| formula | space group | system | theory | remark | result |
|---|---|---|---|---|---|
| Bi₂ZnSc₆ | #189 | neutral hydrogen interstitial defect (Hᵢ), 27-atom cell, from the pure elements | GGA-PBEsol | - | energy of formation -1.10 eV |
| BiPd₂ (010) | #36 | 18.2 Å film | r²SCAN+SOC | doubtful: it includes the strain energy of another functional's geometry | surface energy per unit area 0.84 J/m² |
| W4Se7S | Cm | - | r²SCAN+D3(BJ) | - | mean atomic volume 20.2 Å3/atom |
| Sc3PdGa2 | P4/mmm | (101) surface, 9.4 Å film | GGA-PBEsol | - | electronic density of states near the Fermi level (within about 0.2 eV) 0.786 states/eV per atom |
| PbSnSr₂H₁₂ | #148 | - | GGA-PBEsol | - | reflectance at 589 nm 33.97 %; refractive index at 589 nm 3.514; optical constant k at λ = 193 nm 1.866 |
| CdZn3S2Te2 | P3m1 | As substituting for Te (site 1 of 2), 1 in 8 | PET-OMat-S (machine-learned potential) | - | substitution energy E_sub 0.93 eV |
| InGaBSb3 | Imm2 | (100) surface, 6.2 Å film | HSE06 hybrid DFT | - | calculated energy band gap 0.00 eV |
| Zr4Bi3 | I-43d | - | TM | - | electronic density of states near the Fermi level (within about 0.4 eV) 0.794 states/eV per atom |
| Sn₂TiS₂Se₄ | #8 | substitutional bismuth impurity at the selenium site (Bi_Se) (site 1 of 4), 1 in 12 | r²SCAN+D3(BJ) | - | cell length a 13.90 angstrom; b 3.680 angstrom; c-axis lattice parameter 9.334 angstrom; mean distance between the dopant and its 3 nearest neighbours 2.779 angstrom; volumetric strain based on volume per atom 4.614 % |
| beta′-molybdenum trioxide | - | substitutional silicon impurity at the molybdenum site (Si_Mo) (4-fold site), 1 in 8 | GGA-PBEsol | - | M_tot per cell 2 μ_B; maximum atom-resolved spin moment 0.658 μ_B |
| NiPt₇ | #225 | neutral boron interstitial defect (Bᵢ), 32-atom cell, from the pure elements | r2SCAN meta-GGA | doubtful | energy of formation -0.23 eV |
| AuPd₂Y₃Mg₃ | - | (10-10) thin film, about 13 Å thick (on the ordered crystal's own axes) | GGA-PBEsol | - | electronic density of states near the Fermi level (within about 0.2 eV) 0.882 states/eV per atom |
| SnGeSeS | Pc | - | B1WC | - | calculated energy band gap 1.44 eV |
| alpha-lead dioxide (010) | - | 8.9 Å film | HSE06 hybrid DFT | - | ionisation energy 8.50 eV |
| CuZr₄Mg (110) | #123 | 8.8 Å film | r2SCAN meta-GGA | - | surface energy per unit area 1.66 J/m² |
| La2Te5 | P21/m | Cl substituting for Te (site 5 of 5), 1 in 20 | r²SCAN+D3(BJ) | - | electronic density of states near the Fermi level (within about 0.4 eV) 0.253 states/eV per atom |
| SnAuSc | - | (10-10) thin film, about 8 Å thick (on the ordered crystal's own axes) | DFT-LDA | - | vacuum work function 4.81 eV |
| PdCoCaGe₂ | #119 | - | TASK | - | net magnetic moment μ 0.24 μ_B/atom |
| InAuPd₂ | #123 | neutral missing gold atom (V_Au), 32-atom cell, from the pure elements | PET-OMAD-S (machine-learned potential) | - | energy of formation 1.27 eV |
| Ni₃TiSi₈ | #166 | substitutional palladium impurity at the nickel site (Pd_Ni) (site 2 of 2), 1 in 12 | DFT-LDA | doubtful: it includes the strain energy of another functional's geometry | substitution energy E_sub 0.89 eV |
| GaRh₂YSi | #129 | - | GGA-PBEsol | - | calculated energy band gap 0.00 eV |
| alpha-iron disilicide | - | substitutional aluminum impurity at the silicon site (Al_Si), 1 in 36 | optB88-vdW | - | electronic density of states near the Fermi level (within about 0.4 eV) 0.393 states/eV per atom |
| ordered SnS₀.₅Se₁.₅ | #8 | atomically thin sheet, 2 layers | LAK | - | calculated energy band gap 1.35 eV |
| HgSn₂S₃ (110) | #139 | 11.5 Å film | r²SCAN-L | - | CBM depth below vacuum 3.76 eV |